Calculated properties

1. CrNiF6 (space group R-3), -3% biaxial strain in the (0001) plane: r2SCAN+rVV10 volume 10.6 Å³ per atom
2. La2Zn5Al3 (space group P-4m2), at 3 GPa: SOGGA volume 18.6 Å³ per atom
3. Nb4Al2BC (space group P312): DFT (PBEsol) volume 14.7 Å³ per atom
4. ErCuGe (space group P63/mmc): r2SCAN meta-GGA volume 18.7 Å³ per atom
5. Na3InCl6 (space group R-3): WC volume 25.9 Å³ per atom
6. Zr2MoCoIr2Si3 (space group Amm2): MACE-MPA-0 (machine-learned potential) volume 15.0 Å³ per atom
7. ordered Mo0.75W0.25S2 (space group Imm2): r2SCAN+D3(BJ) volume 17.9 Å³ per atom
8. Pd8AuGe2 (space group C2/m), -3% biaxial strain in the (001) plane: MACE-MPA-0 (machine-learned potential) volume 15.4 Å³ per atom
9. Mg5Ag6In (space group Immm): DFT (PBEsol) volume 17.9 Å³ per atom
10. LaAu6Si2 (space group P4/mmm): SCAN+rVV10 (remark: doubtful: it relaxed to a cell whose proportions differ from the given one's by over 8%) volume 18.2 Å³ per atom
11. Mg4CdZnS6 (space group P2/m), at 2 GPa: DFT (PBEsol) volume 17.2 Å³ per atom
12. Hg3MgSe2Te2 (space group R3m): r2SCAN meta-GGA volume 31.8 Å³ per atom
13. YPd2Al (space group P63/mmc): r2SCAN meta-GGA volume 18.7 Å³ per atom
14. ZrMoWO8 (space group Cm), +1.5% uniaxial strain along [010]: DFT (PBEsol) volume 16.6 Å³ per atom
15. Cd2Sn2Se3Te (space group Amm2): r2SCAN+rVV10 volume 26.5 Å³ per atom
16. Ta3VC4 (space group Pm-3m), +1.6% uniaxial strain along [001]: r2SCAN meta-GGA volume 10.8 Å³ per atom